Simulation summary

r²SCAN+rVV10 run on Y2SnSb [Cmcm] finished: E_f = -1.13 eV per atom
r²SCAN+rVV10 run on monoclinic Ag2HgS2 [#12] finished: E_f = -0.15 eV per atom
r2SCAN meta-GGA run on ZnZrNb2O8 [P2] finished: ρ = 5.59 g/cc, decomposition energy ΔE_d (compound minus competing phases) = 34 meV atom⁻¹, atomisation energy per atom = 6.43 eV per atom
r²SCAN+rVV10 run on trigonal ordered CdTe0.2Se0.8 [#156] finished: E_f = -0.67 eV per atom